We ran r2SCAN+rVV10 on B1 Bi1 Hf7 O32 Si7 in P-42m, no. 111 and found that its volume is 10.6 Å³ per atom. When As1 Be1 Ga1 Te1 in Pmn2_1, no. 31 is calculated with DFT-HSE06, the computed least direct gap is 2.30 eV and the computed band gap with spin-orbit coupling is 2.01 eV. We ran DFT-r2SCAN on Hf2GeSiO8 in I-4m2 and found that its density is 7.24 g/cm³, its energy above competing phases is 17 meV/atom and its cohesive energy is 6.79 eV/atom. When Cl1 In1 O1 in Pmmn, no. 59 is calculated with DFT-HSE06, the computed least direct gap is 4.08 eV and the computed band gap with spin-orbit coupling is 3.81 eV.